Calculated properties

crystal  symmetry  method  largest local moment [Bohr magnetons]  volume magnetization μ<sub>0M</sub> [T]  energy advantage of parallel spin alignment over the best alternative arrangement [meV per magnetic atom]
Cs<sub>2</sub>Ag<sub>2</sub>F<sub>13</sub>  C2, no. 5  r2SCAN  0.79  0.04  0.0